Relaxed structures from a DFT study of an O vacancy near the interface of HfO2/SiO2 on Si(110)

They can include metastable forms and reference structures, such as a clean host or a free molecule. Learned potentials proposed many of the starting structures, and made any amorphous part.

A periodic cell (H4Hf34O129Si122, charge +1, net moment 1 μB), relaxed in r2SCAN:
289
Lattice="10.8885 0 0 0 11.549 0 -0.6497 0.8591 35.8661" pbc="T T T"
Si 2.431 5.853 0.114
Si 8.04 6.001 0.232
Si 6.734 7.984 0.217
Si 2.564 9.869 0.221
Si 6.778 3.963 0.309
Si 1.203 7.913 0.285
Si 7.935 10.037 0.313
Si 2.609 2.137 0.444
Si 1.247 0.234 0.529
Si 6.523 0.378 0.498
Si 8.125 2.053 0.483
Si 1.128 3.945 0.472
Si 3.959 5.978 2.03
Si 5.338 7.921 2.143
Si 5.389 4.08 2.244
Si 9.36 5.995 2.226
Si 3.912 9.817 2.194
Si 9.362 9.861 2.241
Si 3.967 2.195 2.344
Si 10.759 7.92 2.254
Si 5.214 0.213 2.38
Si 10.795 0.178 2.425
Si 9.463 2.111 2.382
Si 10.724 4.064 2.376
Si 2.636 6.006 4.061
Si 6.652 7.921 4.122
Si 6.677 0.204 4.219
Si 8.027 2.131 4.232
Si 2.587 2.173 4.235
Si 1.249 4.112 4.22
Si 6.699 4.09 4.198
Si 8.045 6.013 4.166
Si 1.224 7.912 4.179
Si 2.605 9.81 4.171
Si 8.038 9.825 4.185
Si 1.285 0.21 4.274
Si 3.963 6.01 6.04
Si -0.105 0.215 6.144
Si 5.329 0.219 6.133
Si 3.978 2.158 6.132
Si 5.332 4.08 6.111
Si 10.771 4.091 6.117
Si 9.404 6.019 6.085
Si -0.102 7.921 6.125
Si 5.323 7.921 6.06
Si 3.97 9.847 6.105
Si 9.407 9.849 6.119
Si 9.418 2.155 6.151
Si 1.281 0.217 8.028
Si 1.277 4.081 8.001
Si 6.683 4.08 8.042
Si 2.646 5.998 8.011
Si 8.018 6.022 7.974
Si 1.279 7.934 8.039
Si 6.671 7.951 7.979
Si 8.032 9.859 8.042
Si 6.668 0.256 8.068
Si 2.631 2.152 8.055
Si 8.061 2.16 8.09
Si 2.657 9.837 8.071
Si 9.438 6.039 9.817
Si -0.118 4.122 9.858
Si 4.042 6.002 9.94
Si -0.145 11.751 9.866
Si 5.31 0.266 10
Si 9.45 2.162 10.019
Si 5.381 4.053 10.009
Si -0.082 7.948 9.951
Si 5.402 7.91 9.952
Si 9.39 9.845 9.971
Si 4.013 9.857 10.036
Si 3.886 2.21 10.058
Si 6.931 4.013 11.829
Si 8.316 5.89 11.839
Si 2.675 6.088 11.844
Si 6.848 7.8 11.825
Si 1.34 8.007 11.845
Si 1.137 11.818 11.771
Si 2.276 2.33 11.872
Si 1.038 4.404 11.859
Si 8.081 9.799 11.949
Si 6.707 11.772 11.893
Si 8.184 2.035 12.029
Si 2.617 9.956 11.963
Si 10.218 5.453 13.26
Si 5.399 4.087 13.518
Si 5.156 0.459 13.638
Si 3.8 2.37 13.576
Si 5.433 7.961 13.671
Si -0.097 11.605 13.733
Si 4.079 6.005 13.752
Si 0.055 7.668 13.77
Si 4.152 9.918 13.796
Si 9.504 9.548 13.862
Si 9.203 1.753 14.232
O 1.277 11.767 14.682
H 5.795 0.846 14.904
Si 9.708 3.945 14.954
O 6.376 8.179 14.989
O 3.268 2.793 15.106
O 5.618 3.968 15.186
O 3.479 5.468 15.223
O 0.861 7.769 15.22
H 8.277 4.246 15.272
O 8.73 9.26 15.291
O 8.143 1.227 15.387
O 3.858 9.634 15.401
Si 4.088 4.04 15.83
Si 7.252 9.12 15.966
O 6.729 10.656 16.107
Si 1.248 11.497 16.27
O 0.404 10.123 16.421
Si 0.885 8.587 16.614
Si 7.52 0.424 16.665
Si 3.43 9.855 16.933
O 0.488 1.149 16.976
O 2.693 11.304 16.955
Si 10.406 4.362 17.167
O 2.381 8.643 17.234
O 4.032 3.913 17.408
O 9.173 5.382 17.436
O 7.163 8.423 17.396
O 6.485 1.316 17.558
O 8.715 11.489 17.645
O -0.134 7.987 17.685
O 0.806 5.086 17.866
O 10.18 3.027 18.071
O 4.507 9.861 18.142
Si 0.388 1.891 18.395
O 6.887 5.906 18.73
Si 8.475 5.782 18.795
O 1.841 2.33 18.978
Si 6.459 1.763 19.135
O 8.867 7.343 19.211
Si 10.395 7.941 19.247
Hf 6.737 7.962 19.245
O 7.185 3.174 19.336
Hf 3.595 3.684 19.328
Si 1.069 5.377 19.478
Hf 9.09 11.073 19.524
O -0.134 0.926 19.622
O 2.654 5.43 19.649
O 4.656 7.853 19.705
Si 4.16 9.445 19.703
O 4.945 1.992 19.768
O 0.451 6.83 19.926
O 7.674 9.611 19.929
O 7.243 0.607 20.006
O 10.35 9.378 19.997
O 8.865 4.991 20.144
O 2.676 9.811 20.156
O 0.418 4.241 20.433
O 4.902 4.804 20.534
Hf 6.879 4.534 20.76
O 5.219 10.049 20.766
Hf 1.54 1.458 21.07
O 2.928 2.935 21.12
O 6.64 6.738 21.067
Hf 4.471 6.664 21.509
O 8.999 11.26 21.556
Hf 6.881 10.757 21.651
O 3.103 12.019 21.803
Hf 10.018 4.641 21.93
Hf 4.512 2.081 21.981
O 3.038 7.965 22.049
O 0.661 11.183 22.01
O 6.31 3.039 22.073
O 9.502 7.41 22.125
Hf 2.419 9.994 22.174
Hf 9.947 9.407 22.265
O 7.989 4.996 22.566
O 7.759 9.195 22.645
O 5.585 11.988 22.627
O 9.381 2.858 22.699
O 0.953 2.152 22.823
O 3.344 5.563 22.81
Hf 7.697 7.104 22.854
O 0.486 5.507 22.966
O 0.892 8.758 22.97
Hf 10.081 0.865 23.241
O 5.561 7.388 23.163
Hf 1.72 6.949 23.467
O 3.696 2.881 23.724
Hf 7.517 2.904 23.757
O 3.715 10.013 23.786
O 8.157 0.946 23.866
O 9.759 10.484 23.919
O 5.928 4.666 24.471
Hf 3.963 4.819 24.55
O 6.222 10.116 24.634
Hf 4.91 11.675 24.583
Hf 1.85 2.292 24.74
Hf 4.807 8.493 24.661
O 5.997 1.864 24.806
O 8.296 6.691 24.781
O 3.274 7.098 24.854
O 0.13 1.153 25.015
O 3.07 0.768 25.257
O 2.032 4.271 25.28
O 0.631 6.79 25.36
Hf 8.218 10.53 25.405
O 7.911 3.499 25.657
Hf 7.103 5.428 26.04
O 5.824 7.074 26.024
O 9.635 9.191 26.003
Hf 9.749 7.318 26.14
O 8.823 12.027 26.475
O 4.457 9.222 26.626
O 5.203 11.79 26.641
Hf 6.409 2.322 26.75
O 3.857 5.399 26.662
Hf 1.709 5.676 26.811
O 1.551 2.044 26.885
Hf -0.158 12.066 27.046
O 7.32 9.844 27.082
O 4.362 2.555 27.182
Hf 3.207 0.79 27.409
O 6.2 4.249 27.434
O 8.53 6.131 27.359
O 1.699 10.83 27.37
Hf 4.427 7.32 27.486
O 0.098 4.662 27.566
O 2.412 7.539 27.615
Hf 5.681 10.202 27.937
O -0.155 7.405 27.995
Hf 1.093 9.038 28.262
Hf 4.349 4.164 28.42
O 10.346 10.444 28.45
O 6.77 1.586 28.521
O -0.475 1.745 28.492
O 2.412 4.559 28.483
Hf 0.997 3.036 28.692
Hf 9.742 5.665 28.986
O 4.868 6.039 29.049
O 5.336 8.487 28.953
O 4.248 11.43 29.023
O 2.607 1.845 29.259
O 8.227 4.617 29.746
O 8.008 11.267 29.687
Si 9.479 10.616 29.816
Si 7.278 1.136 29.975
O 0.164 4.328 30.13
O 1.731 8.99 30.07
O 4.676 3.288 30.307
O 9.198 9.132 30.287
Hf 4.08 1.14 30.583
O 8.315 2.177 30.621
Hf 5.347 7.204 30.644
O 9.737 6.714 30.674
O 6.001 0.9 30.931
O -0.482 11.442 30.851
Si 8.156 3.724 31.08
O 7.214 7.521 31.061
Si 8.776 7.886 31.197
O 3.987 8.397 31.381
Si 2.392 8.48 31.472
O 0.431 2.287 31.614
Si 0.04 3.871 31.694
Si 5.184 4.034 31.703
O 4.815 5.58 31.727
O 1.799 7.015 31.845
O 6.777 3.881 31.901
Si -0.225 0.869 32.093
O 9.382 4.044 32.122
O 3.264 11.753 32.101
O 1.098 4.637 32.651
O 9.009 8.365 32.732
O 1.978 9.471 32.676
O 4.413 3.075 32.794
O 9.281 1.105 32.898
Si 1.301 6.184 33.124
Si 2.262 11 33.114
O 0.836 11.75 33.101
O -0.15 6.643 33.642
Si 9.604 7.695 34.048
Si 4.364 3.042 34.416
O 2.303 6.406 34.412
Si 8.98 1.164 34.468
O 2.761 10.943 34.675
O 8.448 6.886 34.844
O 8.152 2.502 34.884
O 2.823 3.056 34.903
O 5.125 4.394 34.925
H 5.175 8.824 34.899
O 8.213 11.339 34.884
O 5.048 1.679 34.985
O -0.623 8.844 34.985
O -0.494 1.294 35.207
H -0.451 4.604 35.192

A periodic cell (H4Hf34O129Si122, charge -2), relaxed in r2SCAN:
289
Lattice="10.8885 0 0 0 11.549 0 -0.6497 0.8591 35.8661" pbc="T T T"
Si 2.412 5.824 0.157
Si 6.714 7.937 0.234
Si 6.759 3.92 0.315
Si 8.016 5.959 0.251
Si 1.189 7.878 0.316
Si 2.548 9.831 0.259
Si 7.912 9.992 0.312
Si 2.586 2.091 0.447
Si 1.226 0.191 0.548
Si 6.503 0.329 0.496
Si 8.1 2.007 0.5
Si 1.115 3.904 0.483
Si 3.945 5.935 2.049
Si 5.365 4.032 2.246
Si 9.343 5.951 2.232
Si 5.323 7.878 2.163
Si 3.904 9.77 2.212
Si 9.337 9.822 2.237
Si 3.944 2.144 2.342
Si 10.732 7.885 2.272
Si 10.768 0.141 2.438
Si 5.199 0.173 2.382
Si 9.441 2.07 2.392
Si 10.702 4.025 2.386
Si 2.619 5.976 4.077
Si 6.652 7.888 4.128
Si 6.677 0.176 4.215
Si 2.573 2.143 4.243
Si 1.241 4.078 4.225
Si 6.689 4.057 4.196
Si 8.03 5.982 4.174
Si 1.219 7.88 4.182
Si 2.59 9.783 4.186
Si 8.026 9.795 4.19
Si 1.279 0.18 4.274
Si 8.018 2.106 4.252
Si 3.972 6.004 6.044
Si -0.105 0.202 6.147
Si 5.332 0.212 6.129
Si 3.987 2.152 6.124
Si -0.112 4.082 6.131
Si 5.333 4.074 6.115
Si 9.41 6.005 6.081
Si -0.095 7.904 6.132
Si 5.324 7.92 6.065
Si 3.978 9.842 6.097
Si 9.424 9.834 6.105
Si 9.428 2.149 6.152
Si 1.308 0.234 8.012
Si 6.707 0.264 8.033
Si 1.303 4.097 8.003
Si 6.704 4.097 8.032
Si 2.664 6.013 8.023
Si 8.028 6.04 7.974
Si 1.307 7.95 8.032
Si 6.698 7.968 7.968
Si 8.059 9.874 8.03
Si 2.648 2.167 8.053
Si 8.069 2.175 8.089
Si 2.667 9.857 8.061
Si 9.47 6.086 9.803
Si -0.107 0.263 9.858
Si -0.089 4.178 9.864
Si 4.08 6.045 9.942
Si 5.432 7.963 9.941
Si 9.444 9.891 9.947
Si 5.359 0.303 9.959
Si 3.942 2.231 10.025
Si 9.489 2.212 9.995
Si 5.405 4.089 10.001
Si -0.045 7.99 9.95
Si 4.051 9.907 10.009
Si 1.206 0.346 11.746
Si 2.353 2.405 11.836
Si 6.97 4.074 11.815
Si 8.333 5.96 11.82
Si 2.708 6.144 11.845
Si 6.881 7.868 11.804
Si 1.397 8.07 11.828
Si 6.754 0.285 11.852
Si 1.083 4.446 11.853
Si 8.118 9.868 11.918
Si 2.66 10.031 11.94
Si 8.223 2.107 12.001
Si 10.266 5.554 13.205
Si 5.451 4.165 13.519
Si 5.207 0.531 13.604
Si 3.861 2.439 13.555
Si 5.46 8.031 13.646
Si 4.129 6.067 13.734
Si 0.092 7.762 13.74
Si -0.052 11.678 13.696
Si 9.546 9.634 13.819
Si 4.198 9.992 13.756
Si 9.251 1.823 14.186
O 1.305 11.799 14.698
H 5.885 0.875 14.866
Si 9.751 4.029 14.89
O 6.392 8.246 14.996
O 3.313 2.854 15.107
O 5.665 4.033 15.212
O 3.524 5.548 15.237
O 0.888 7.862 15.219
H 8.341 4.322 15.303
O 8.767 9.356 15.276
O 8.21 1.308 15.4
O 3.876 9.737 15.387
Si 4.125 4.111 15.802
Si 7.292 9.192 15.924
O 6.76 10.717 16.14
Si 1.265 11.553 16.274
O 0.413 10.193 16.5
Si 7.55 0.503 16.634
Si 0.916 8.655 16.608
Si 3.454 9.929 16.907
O 0.505 1.211 16.983
O 2.701 11.37 16.993
Si 10.445 4.417 17.115
O 2.414 8.712 17.238
O 4.045 3.981 17.405
O 9.225 5.448 17.448
O 7.215 8.488 17.377
O 6.508 1.381 17.554
O -0.084 8.025 17.697
O 8.721 11.571 17.668
O 0.84 5.124 17.882
O 10.198 3.104 18.072
O 4.531 9.919 18.137
Si 0.387 1.955 18.386
O 6.917 5.942 18.733
Si 8.509 5.825 18.791
O 1.845 2.384 18.99
Si 6.474 1.81 19.122
O 8.883 7.391 19.218
Hf 6.762 8.009 19.185
Si 10.418 7.985 19.241
Hf 3.595 3.729 19.289
O 7.21 3.211 19.357
Si 1.08 5.419 19.483
Hf 9.102 11.124 19.512
O -0.134 0.995 19.631
O 2.665 5.479 19.687
O 4.68 7.905 19.697
Si 4.168 9.493 19.679
O 4.956 2.046 19.761
O 0.45 6.865 19.95
O 7.668 9.656 19.932
O 7.244 0.652 20.012
O 10.353 9.419 20.007
O 2.677 9.835 20.142
O 8.88 5.044 20.157
O 0.432 4.281 20.451
O 4.913 4.843 20.521
Hf 6.889 4.583 20.753
O 5.193 10.109 20.774
Hf 1.542 1.522 21.057
O 2.935 2.984 21.121
O 6.639 6.774 21.068
Hf 4.473 6.698 21.475
Hf 6.876 10.794 21.627
O 9.002 11.301 21.559
O 3.103 12.062 21.78
Hf 10.022 4.682 21.929
Hf 4.517 2.12 21.955
O 3.038 7.999 22.039
O 0.666 11.227 22.007
O 6.308 3.085 22.078
O 9.499 7.452 22.139
Hf 2.422 10.037 22.146
Hf 9.943 9.447 22.257
O 7.99 5.034 22.572
O 5.587 12.029 22.625
O 9.381 2.897 22.699
O 7.757 9.241 22.653
O 0.955 2.191 22.83
O 3.348 5.603 22.806
Hf 7.685 7.145 22.843
O 0.487 5.552 22.97
O 0.894 8.801 22.957
Hf 10.083 0.9 23.228
O 5.552 7.431 23.157
Hf 1.726 6.994 23.452
O 3.693 2.908 23.724
Hf 7.516 2.938 23.751
O 3.71 10.054 23.773
O 8.16 0.985 23.868
O 9.767 10.523 23.92
O 5.914 4.698 24.469
Hf 3.95 4.843 24.537
Hf 4.795 8.531 24.65
O 6.209 10.155 24.634
Hf 4.903 11.714 24.574
Hf 1.847 2.317 24.741
O 5.995 1.897 24.805
O 8.279 6.713 24.776
O 3.263 7.146 24.849
O 0.128 1.183 25.014
O 3.064 0.792 25.26
O 2.02 4.295 25.276
O 0.626 6.814 25.357
Hf 8.21 10.558 25.387
O 7.9 3.534 25.655
Hf 7.086 5.461 26.034
O 5.812 7.109 26.019
O 9.61 9.2 25.983
Hf 9.739 7.331 26.13
O 8.825 12.042 26.466
O 4.443 9.256 26.623
O 5.194 11.822 26.639
Hf 6.393 2.355 26.747
O 3.841 5.428 26.654
Hf 1.694 5.694 26.809
O 1.546 2.067 26.893
Hf -0.161 12.088 27.042
O 7.306 9.877 27.068
O 4.349 2.584 27.186
Hf 3.201 0.814 27.421
O 6.184 4.281 27.43
O 8.516 6.151 27.352
O 1.689 10.853 27.374
Hf 4.412 7.352 27.479
O 0.088 4.681 27.563
O 2.397 7.56 27.61
Hf 5.672 10.229 27.938
O -0.17 7.425 27.985
Hf 1.073 9.054 28.265
Hf 4.34 4.191 28.429
O 10.327 10.458 28.442
O 6.771 1.617 28.51
O -0.491 1.772 28.478
O 2.4 4.572 28.48
Hf 0.985 3.051 28.713
O 5.328 8.51 28.944
Hf 9.722 5.679 28.99
O 4.848 6.069 29.04
O 4.243 11.46 29.026
O 2.589 1.855 29.271
O 8.209 4.626 29.739
O 7.989 11.283 29.663
Si 9.461 10.633 29.814
Si 7.268 1.155 29.966
O 0.145 4.355 30.125
O 1.7 8.981 30.066
O 4.663 3.308 30.3
O 9.172 9.154 30.293
Hf 4.065 1.162 30.615
O 8.305 2.192 30.612
O 9.709 6.742 30.652
Hf 5.325 7.214 30.653
O -0.503 11.469 30.832
O 5.992 0.915 30.917
O 7.193 7.539 31.044
Si 8.14 3.736 31.081
Si 8.756 7.907 31.212
O 3.958 8.408 31.357
Si 2.361 8.476 31.481
O 0.396 2.301 31.573
Si 0.026 3.887 31.696
Si 5.162 4.034 31.721
O 4.801 5.585 31.717
O 1.785 7.009 31.848
O 6.759 3.89 31.891
Si -0.246 0.883 32.094
O 9.366 4.067 32.11
O 3.271 11.731 32.101
O 1.1 4.637 32.631
O 8.985 8.362 32.74
O 1.948 9.482 32.658
O 4.391 3.045 32.773
O 9.265 1.101 32.896
Si 1.279 6.184 33.144
Si 2.255 10.998 33.136
O 0.848 11.776 33.057
O -0.201 6.618 33.58
Si 9.577 7.672 34.066
Si 4.347 3 34.424
O 2.269 6.41 34.416
Si 8.963 1.118 34.487
O 2.736 10.923 34.68
O 8.416 6.859 34.832
O 8.152 2.464 34.893
O 2.802 3.008 34.884
O 5.119 4.355 34.892
H 5.159 8.764 34.906
O 8.18 11.292 34.853
O 5.042 1.633 34.951
O -0.613 8.809 34.972
O -0.493 1.204 35.183
H -0.451 4.588 35.184

A periodic cell (H4Hf34O129Si122, charge +2), relaxed in HSE06:
289
Lattice="10.8885 0 0 0 11.549 0 -0.6497 0.8591 35.8661" pbc="T T T"
Si 2.411 5.829 0.165
Si 6.78 3.935 0.34
Si 8.026 5.98 0.27
Si 1.189 7.881 0.33
Si 6.719 7.953 0.255
Si 2.546 9.837 0.266
Si 7.916 10.012 0.318
Si 1.232 0.201 0.548
Si 6.514 0.354 0.506
Si 8.122 2.019 0.493
Si 2.588 2.11 0.469
Si 1.118 3.919 0.522
Si 3.946 5.937 2.067
Si 5.319 7.883 2.178
Si 3.906 9.775 2.223
Si 5.37 4.04 2.263
Si 9.347 5.957 2.261
Si 10.73 7.891 2.285
Si 9.339 9.828 2.253
Si 10.77 0.146 2.438
Si 5.199 0.18 2.387
Si 9.447 2.074 2.401
Si 3.949 2.151 2.365
Si 10.7 4.033 2.419
Si 2.609 5.963 4.092
Si 6.659 0.157 4.225
Si 2.557 2.131 4.249
Si 7.997 2.092 4.239
Si 6.677 4.046 4.215
Si 8.02 5.971 4.195
Si 1.207 7.866 4.2
Si 6.634 7.869 4.154
Si 2.582 9.768 4.191
Si 8.01 9.781 4.196
Si 1.263 0.159 4.285
Si 1.227 4.064 4.263
Si 5.296 0.169 6.126
Si 10.742 0.163 6.144
Si 3.957 2.107 6.13
Si 5.301 4.037 6.119
Si 3.937 5.957 6.069
Si 9.379 5.966 6.117
Si 5.297 7.869 6.089
Si 10.761 7.87 6.141
Si 3.952 9.787 6.116
Si 9.379 9.783 6.128
Si 9.389 2.101 6.151
Si 10.736 4.043 6.16
Si 2.601 2.097 8.043
Si 1.253 4.026 8.045
Si 6.656 4.027 8.045
Si 2.606 5.949 8.036
Si 7.999 5.963 8.015
Si 6.625 7.868 8.027
Si 7.996 9.78 8.048
Si 1.252 11.712 8.013
Si 6.652 11.719 8.039
Si 8.01 2.099 8.069
Si 1.252 7.883 8.053
Si 2.616 9.795 8.063
Si -0.163 4.046 9.911
Si 9.435 5.988 9.869
Si -0.167 11.688 9.852
Si 3.925 2.102 9.99
Si 9.432 2.087 9.961
Si 5.327 4.004 9.99
Si 3.938 5.911 10.004
Si -0.113 7.904 9.961
Si 5.285 7.854 9.971
Si 3.944 9.8 10.038
Si 9.362 9.789 9.967
Si 5.304 11.726 9.959
Si 1.137 11.685 11.742
Si 2.395 2.109 11.805
Si 6.868 4.01 11.8
Si 8.131 5.966 11.772
Si 6.723 7.854 11.833
Si 8.139 2.056 11.931
Si 1.088 4.033 11.907
Si 1.258 7.86 11.881
Si 8.05 9.798 11.941
Si 6.69 11.748 11.854
Si 2.566 5.942 11.954
Si 2.567 9.818 11.988
Si 5.376 4.095 13.518
Si 5.172 0.451 13.602
Si 3.83 2.345 13.57
Si 10.298 3.843 13.59
Si -0.104 11.599 13.703
Si 4.072 5.997 13.789
Si 9.353 5.95 13.799
Si -0.034 7.77 13.815
Si 5.414 7.991 13.755
Si 4.138 9.925 13.786
Si 9.458 9.619 13.87
Si 9.238 1.785 14.109
O 1.244 11.734 14.681
H 5.889 0.772 14.839
H 8.302 6.007 14.839
O 3.265 2.776 15.094
O 6.337 8.285 15.092
O 5.614 3.943 15.189
O 0.838 7.839 15.231
O 3.476 5.457 15.261
O 8.732 9.273 15.318
O 8.273 1.504 15.421
O 3.889 9.749 15.416
Si 4.085 4.021 15.816
Si 7.259 9.249 16.007
O 6.865 10.828 16.062
Si 1.257 11.515 16.27
O 0.409 10.158 16.515
Si 7.627 0.595 16.642
Si 0.928 8.623 16.633
O 0.551 1.227 16.93
Si 3.457 9.917 16.94
O 2.689 11.348 16.985
O 9.092 5.479 17.065
O 2.435 8.684 17.217
O 4.024 3.923 17.404
O 7.183 8.676 17.503
O 6.546 1.402 17.563
O 8.795 11.643 17.646
O 0.006 7.968 17.755
O 10.103 2.974 17.989
Si 9.983 4.54 18.099
O 0.556 5.195 18.184
O 4.524 9.929 18.161
Si 0.437 1.955 18.335
Si 8.326 6.159 18.334
O 6.785 6.195 18.613
O 1.822 2.491 18.975
Si 6.507 1.814 19.14
O 8.895 7.509 19.096
O 7.246 3.227 19.305
Hf 3.646 3.805 19.32
Si 10.462 8.033 19.292
O 9.002 5.023 19.367
Hf 6.746 8.283 19.399
Hf 9.178 11.169 19.506
O -0.041 0.996 19.59
Si 1.051 5.519 19.709
O 4.634 7.912 19.741
Si 4.254 9.53 19.736
O 4.998 2.076 19.772
O 2.635 5.489 19.753
O 7.322 0.7 20.035
O 10.479 9.493 19.986
O 0.482 6.986 20.119
O 7.924 9.724 20.124
O 2.851 10.027 20.277
O 5.019 4.913 20.487
O 0.341 4.331 20.57
Hf 7.026 4.676 20.593
O 5.556 9.97 20.615
O 6.774 6.876 21.03
Hf 1.546 1.564 21.05
O 2.965 3.014 21.086
Hf 4.56 6.75 21.528
O 9.172 11.407 21.548
Hf 7.092 10.966 21.825
O 3.072 0.645 21.961
Hf 4.555 2.191 21.96
O 6.391 3.206 22.041
O 8.405 5.131 22.086
O 3.152 8.067 22.108
O 0.725 11.341 22.073
O 9.64 7.613 22.182
Hf 10.318 4.337 22.313
Hf 10.057 9.542 22.291
Hf 2.466 10.117 22.255
O 0.713 2.462 22.628
O 5.509 12.051 22.596
O 3.403 5.638 22.8
Hf 7.893 7.116 22.818
O 7.895 9.327 22.802
O 0.989 8.877 23.009
O 0.58 5.574 23.112
O 5.711 7.358 23.175
Hf 10.044 0.918 23.286
O 9.256 2.875 23.271
O 7.932 0.709 23.525
Hf 1.818 7.063 23.501
O 3.723 2.958 23.716
Hf 7.323 2.785 23.845
O 3.707 10.003 23.855
O 9.916 10.595 23.986
O 5.976 4.568 24.443
Hf 4.013 4.9 24.553
O 6.176 10.127 24.573
Hf 4.82 11.646 24.572
O 8.396 6.305 24.665
Hf 4.913 8.467 24.672
Hf 1.916 2.365 24.789
O 0.252 1.255 24.946
O 5.963 1.757 24.913
O 3.357 7.101 24.863
Hf 8.163 10.45 25.237
O 3.048 0.811 25.259
O 2.112 4.332 25.293
O 0.755 6.851 25.378
O 9.256 8.843 25.62
O 7.822 3.354 25.735
O 5.888 7.015 25.995
Hf 7.119 5.315 26.064
Hf 9.774 7.119 26.064
O 8.932 11.996 26.182
O 4.564 9.194 26.605
O 5.072 11.734 26.637
O 3.921 5.413 26.689
O 1.593 2.098 26.872
Hf 6.356 2.228 26.854
Hf 1.78 5.716 26.852
O 7.34 10.029 27.026
Hf -0.157 12.099 26.969
O 4.367 2.52 27.314
O 8.538 6.052 27.333
O 1.668 10.826 27.339
Hf 3.171 0.767 27.457
O 6.226 4.163 27.511
Hf 4.498 7.354 27.499
O 0.133 4.741 27.556
O 2.466 7.556 27.655
O -0.182 7.46 27.925
Hf 5.735 10.28 27.97
Hf 1.084 9.031 28.289
O -0.51 1.817 28.357
O 10.31 10.482 28.386
O 6.76 1.204 28.479
Hf 4.377 4.2 28.476
O 2.43 4.546 28.491
Hf 0.997 3.044 28.694
O 5.406 8.52 28.934
Hf 9.738 5.655 29.01
O 4.196 11.414 29.048
O 4.929 6.07 29.056
O 2.532 1.8 29.291
O 8.233 4.594 29.735
Si 9.552 10.616 29.832
O 8.022 11.131 29.858
Si 7.262 1.004 30.01
O 0.152 4.312 30.124
O 1.731 8.962 30.081
O 4.649 3.28 30.335
O 9.478 9.118 30.338
O 8.266 2.14 30.516
Hf 4.038 1.129 30.618
O 9.735 6.692 30.676
Hf 5.413 7.237 30.653
O -0.416 11.533 30.78
O 5.963 0.86 30.935
Si 8.146 3.669 31.049
O 7.281 7.662 30.97
Si 8.849 7.92 31.209
O 3.996 8.374 31.341
Si 2.405 8.458 31.486
O 0.452 2.293 31.64
Si 0.037 3.864 31.703
Si 5.195 4.024 31.732
O 4.919 5.589 31.707
O 6.781 3.806 31.88
O 1.809 7.007 31.883
Si -0.206 0.871 32.103
O 9.365 3.985 32.086
O 3.27 11.753 32.143
O 1.076 4.648 32.645
O 2.022 9.461 32.675
O 4.402 3.102 32.822
O 9.008 8.345 32.757
O 9.287 1.074 32.891
O 0.84 11.713 33.083
Si 1.285 6.183 33.163
Si 2.27 10.98 33.151
O -0.177 6.625 33.648
Si 9.588 7.678 34.087
Si 8.98 1.117 34.476
Si 4.354 3.044 34.454
O 2.272 6.391 34.451
O 2.734 10.911 34.708
O 8.169 2.459 34.903
O 2.814 3.048 34.931
O 5.122 4.39 34.949
O 8.424 6.88 34.869
H 5.159 8.782 34.937
O 8.193 11.303 34.879
O 5.041 1.675 34.994
O -0.619 8.816 35.011
O -0.486 1.216 35.197
H -0.466 4.606 35.242
